## Hg₄AgSe₅ [R3m, No. 160]
r²SCAN results
bulk modulus: 51 GPa